Task: estimate the r²SCAN on r²SCAN+rVV10 geometries result for a vacuum-separated ZrO₂ (101) slab containing 6 cation planes and constructed from the tetragonal structure (space group P42/nmc) (indexed on a 3.6 × 3.6 × 5.2 Å cell, with 2 H2O taken up on each face, doped with 2 N for O and 1 O vacancy per 45 Å² cell, dopants in the second cation layer) (remark: the same calculation in r2SCAN+rVV10 missed its lab check; includes a lasting rearrangement of the host).
Answer: segregation energy relative to the middle of the film (negative if favorable) -0.312 eV per N